| Compound | Symmetry | System | Method | Remark | Substitution energy [eV] |
|---|---|---|---|---|---|
| TaYGe | I4/mmm, no. 139 | substitutional Nb impurity at the Ta site, site fraction 1/10 | r2SCAN+SOC | doubtful: it includes the strain energy of another functional's geometry | -0.18 |
| Zr3O | P6322, no. 182 | substitutional Sc impurity at the Zr site, site fraction 1/18 | HSE06 | - | -0.16 |
| Ni2HfSi2 | I4/mmm, no. 139 | substitutional La impurity at the Hf site, site fraction 1/5 | optPBE-vdW | - | 0.26 |
| HgCdTe2 | P3121, no. 152 | substitutional Sb impurity at the Hg site, site fraction 1/9 | r2SCAN+D3(BJ) | doubtful | 1.31 |
| SnIn3Zn4Ba2 | P-4m2, no. 115 | substitutional Li impurity at the Zn site (site 2 of 3), site fraction 1/16 | vdW-DF3-opt1 | doubtful: it includes the strain energy of another functional's geometry | -0.15 |
| SnGe3S2Te2 | Pm, no. 6 | substitutional Pb impurity at the Ge site (next to 1 S), site fraction 1/12 | MS-PBEl | doubtful: it includes the strain energy of another functional's geometry | -0.48 |
| TiNbCo4Al2 | P-4m2 | Ta substituting for Ti, 1 in 4 | r2SCAN | - | 0.65 |
| BiSn2Pd9 | P4/mmm, no. 123 | substitutional Zn impurity at the Sn site, site fraction 1/4 | PBEsol | - | 0.63 |
| D022 NbAl3 | I4/mmm | Zr substituting for Al (site 1 of 2), 1 in 27 | MS-B86bl | doubtful: it includes the strain energy of another functional's geometry | 0.86 |
| hexagonal Ga2S3 | P61 | Bi substituting for S (site 3 of 3), 1 in 18 | LDA | doubtful: it includes the strain energy of another functional's geometry | 2.22 |
| hexagonal LiKSO4 | - | substitutional Cl impurity at the O site (2-fold site), site fraction 1/24 | PBEsol | - | 3.12 |
| LuPo | Fm-3m, no. 225 | substitutional Zr impurity at the Lu site, site fraction 1/16 | r2SCAN+D3(BJ) | - | 1.18 |
| SrCo2C2 | I4/mmm | Mn substituting for Co, 1 in 10 | mBEEF | doubtful: it includes the strain energy of another functional's geometry | 0.12 |
| Ca5Ag2Al | Fmmm | Si substituting for Al, 1 in 4 | PBEsol | - | -0.51 |
| SiGe | P-6m2, no. 187 | substitutional Sn impurity at the Ge site (site 1 of 3), site fraction 1/24 | PBEsol | - | 0.42 |
| Al4SrBa | F-43m, no. 216 | substitutional K impurity at the Sr site, site fraction 1/4 | SG4 | - | 1.37 |
| Hf4SiC2 | P21/m | B substituting for C, 1 in 8 | MS-B86bl | doubtful: it includes the strain energy of another functional's geometry | 0.98 |
| AgPdSrGe2 | I-4m2, no. 119 | substitutional Co impurity at the Pd site, site fraction 1/5 | PET-OMat-S (machine-learned potential) | - | 1.23 |
| InAl5N3P3 | P3m1 | O substituting for N (site 1 of 3), 1 in 12 | PBEsol | - | -1.73 |
| SnSi9 | I-4 | Ga substituting for Sn, 1 in 4 | WC | doubtful: it includes the strain energy of another functional's geometry | 0.12 |
| PtIr3Ge4 | Pm, no. 6 | substitutional Al impurity at the Ge site (next to 4 Ir and 2 Pt), site fraction 1/16 | r2SCAN | - | -0.61 |
| Bi2SnPd6 | Cm, no. 8 | substitutional Sb impurity at the Sn site, site fraction 1/4 | PBEsol | doubtful | 0.44 |
| Al2Ga5Sb7 | P1, no. 1 | substitutional Cd impurity at the Ga site (site 1 of 3), site fraction 1/10 | LDA | doubtful: it includes the strain energy of another functional's geometry | 0.66 |
| Ga6PAs2Sb3 | P1, no. 1 | substitutional Sn impurity at the Sb site (site 3 of 3), site fraction 1/6 | TPSS | doubtful: it includes the strain energy of another functional's geometry | 0.56 |